amorphous InGaZnO4, H atom (neighbours Ga at 1.70 Å (which has 5 O), In at 1.88 Å (4 O); nearest O at 2.31 and 2.37 Å) at an O vacancy with one H 2.9 Å away (charge 0; as H on metal; the missing O was bonded to 3 In and 1 Ga; the metals nearest to the vacant site are In at 1.8 Å, In at 2.2 Å, Ga at 2.2 Å, In at 3.4 Å and In at 3.6 Å)
functional: LAK on r²SCAN geometries
remark: not checked against measurements; a learned potential made the glass; it may ionize in a larger cell; this form is never the stable one in HSE06
one-third of the trace of the ¹H hyperfine tensor: 136 MHz
smallest-magnitude principal value of the ¹H hyperfine tensor: 133 MHz
¹H HFCC (intermediate-magnitude principal component): 135 MHz
¹H hyperfine interaction along the principal axis of strongest coupling: 140 MHz

alpha-Al2O3, niobium on the aluminum site, charge -1, spin 3/2, about C3 symmetry, nucleus: Al with 6 O at 1.79 to 2.01 Å, 3.24 Å from the atom with the most spin, mean of 3 alike
functional: PBEsol on HSE06 geometries
e²qQ/h of ²⁷Al: -5.08 MHz
∫(ρ↑ − ρ↓) dV over the atom's Voronoi cell: 0.008 electrons

indium zinc oxide (amorphous, 1 In per 1 Zn), O atom (bonded to 2 In and 2 Zn; 2.94 Å from the defect) at an O vacancy holding two H (charge +2; as one H on metal and a hydroxyl; the missing O was bonded to 3 In; nearest metals In at 1.9 Å, In at 2.3 Å, In at 2.7 Å, Zn at 3.3 Å and Zn at 3.4 Å)
functional: DFT-r2SCAN
remark: not checked against measurements; a learned potential made the glass; includes a lasting rearrangement of the glass; without the cell's charged background, about 0.2 eV higher per unit of positive charge; with the core hole its sign may differ
initial-state ΔBE(O 1s) vs. the O mean in the defect-free film: 0.08 eV
O 1s binding energy shift without final-state effects, relative to the same atom in the absence of the defect: 0.01 eV

BAs (F-43m) with 3.12% of the B atoms replaced by Zn (1.1×10²¹ cm⁻³), r2SCAN cell size and shape kept as before doping, periodically spaced neutral dopants, local point group -43m
functional: DFT-r2SCAN
remark: not checked against measurements
mean bond distance between the zinc atom and its first neighbours: 2.261 Å
distance of Zn from the ideal lattice position: 0.00 Å
average first-shell distance around the replaced atom in the undoped lattice: 2.072 Å

indium zinc oxide (amorphous, 5 In per 1 Zn), In atom (bonded to 6 O at 2.09 to 2.49 Å), defect-free, melt-quenched sample 5
functional: LAK on r²SCAN geometries
remark: such values missed their lab check, which had only other elements; a learned potential made the glass
quadrupole coupling constant C_Q of ¹¹⁵In: -182 MHz

low-density a-SiO2, reaction Si-O + HCl → Si-Cl + H-O of one molecule with one Si-O bond, one bond selected for low ETS, r = 1.62 Å, CN(attacked Si) = 4 O, CN(leaving O) = 2 Si, θ(Si–O–Si) = 123°
functional: r²SCAN+rVV10
remark: the glass is a bond-switching model; the attacked bond doesn't fully break
zero-point correction to ETS, with the free gas and the empty glass as reference: 0.01 eV
ZPE correction to ΔE_rxn (relative to the separated gas molecule and glass): 0.13 eV

extra yttrium atom in organosilicate glass (SiCOH) with one methyl group per three Si, charge state +1, EF at midgap, averaged over the lowest-energy site of each cell
functional: HSE06 on r²SCAN geometries
remark: not checked against measurements; the glass is a bond-switching model
dissolution energy with respect to a free Y atom: -5.05 eV

indium gallium oxide (amorphous, 1 In per 1 Ga), O atom (bonded to 3 In and 1 Ga at 1.99 to 2.38 Å), defect-free, melt-quenched sample 8
functional: LAK on r²SCAN geometries
remark: such values missed their lab check; a learned potential made the glass
¹⁷O quadrupolar coupling constant C_Q: 1.30 MHz

pristine m-ZrO2(-111), ordered monolayer of the carboxylic acid C12H22O2 (R-COOH → RCOO* + H*, R = undec-10-enyl, H* on a surface anion), 2.25 molecules/nm², 1 per cell
functional: rev-vdW-DF2
number of tail bonds in the gauche conformation: 0 per cell
number of adsorbate–surface bonds averaged over the molecules: 2 per molecule
mean bonding distance between oxygen in the molecule and zirconium in the surface: 2.24 Å

Si(OH)3–OSi(OSiH3)3 + H2O (aqueous Si–O cleavage, SiO2 cluster model), competing associative path, not the lowest found, 3 extra explicit waters, pure water
functional: ωB97M-V/C-PCM//B3LYP-D4
remark: this method missed its lab check
Gibbs free energy barrier at 25 °C (largest rise from the reactants or any preceding minimum): 85.4 kJ/mol

Si0.5Ge0.5(100)-(2×1), one H per dimer atom, with 4.9 HCl nm⁻² adsorbed, reaction HCl(g) → HCl(surface, split or whole), in-plane supercell area: 1.23 nm2
functional: r²SCAN+rVV10
remark: this method missed its lab check on metals; a rebuilt layer, which a real surface needn't reach; one random arrangement of the alloy
cumulative average reaction energy up to this coverage, starting from zero: -0.92 eV
mean reaction energy between 3.3 nm⁻² and this coverage: -0.92 eV

BaF2 (barium fluoride) (Fm-3m, #225), CaF2-type, under pure shear stress on (111) along [11-2]
functional: RPBE
remark: the same calculation in r2SCAN missed its lab check; in r2SCAN an instability sets in before the peak
theoretical shear strength at the first true-stress peak: 4.83 GPa